Simulation summary

formula; space group; method; remark; E_form [eV/atom]
Ta2Mn; I4/mmm; HSE06; -; 0.2
La2TiN2S2; I4/mmm; PET-OMAD-S (machine-learned potential); -; -1.7
niobium molybdenum manganese silicide NbMo2Mn6Si3; C2/m, monoclinic; rMS-RPBEl; doubtful: it includes the strain energy of another functional's geometry; -0.2
ordered Ga0.5Al0.5Bi; Ama2, orthorhombic; r2SCAN; doubtful: it includes the strain energy of another functional's geometry; 0.0
Heusler ScPt2Al; -; PET-OMAD-S (machine-learned potential); -; -1.1
Mo-Ir-Co compound Mo3Ir4Co; Cmm2, orthorhombic; PBEsol; -; -0.1
Zr3Pd2PtIn3; P-62m; LDA; doubtful: it includes the strain energy of another functional's geometry; -0.7
Li2HgSiSe4; I-42m; vdW-DF2; -; -0.7
Ta-Ni compound TaNi4; I4/m, tetragonal; PBEsol; -; -0.3
Y3Pt2Ag3; P-62m; LDA; -; -0.7
thallium platinum bismuth oxide TlPtBiO6; P312, trigonal; MACE-MPA-0 (machine-learned potential); -; -0.8
cobalt gallium germanide Co2Ga2Ge; P-3m1, trigonal; PET-OMat-S (machine-learned potential); -; -0.3
lanthanum gold cadmium arsenide LaAuCdAs2; P3m1, trigonal; PBEsol; -; -0.7
lutetium ruthenium gallium carbide LuRu2GaC; Cmcm, orthorhombic; rVV10; doubtful: it includes the strain energy of another functional's geometry; -0.3
niobium tantalum carbide Nb4TaC4; I4/m, tetragonal; MACE-MPA-0 (machine-learned potential); -; -0.6
Fe5CoNi; Cm; r2SCAN; -; -0.1
Ti3Pt; Cmcm; PET-OMat-S (machine-learned potential); -; -0.5
Hg3Zn3S2Se4; P3m1; PET-MAD-S 1.6 (machine-learned potential); -; -0.5
HfAl3C3Si; R3m, rhombohedral; HSE06; -; 0.0
C26H12Se8; P-1; rVV10; -; 0.2
Ag5F4Br; I4/m; MS0; doubtful: it includes the strain energy of another functional's geometry; -0.8
RbZnInCl6; P312; HSE06; doubtful: it includes the strain energy of another functional's geometry; -1.4
ordered Sn0.5Si2.5N4; F-43m, cubic; r2SCAN; -; -0.8
Na2SiSe3; P21/c, monoclinic; HSE06; -; -1.0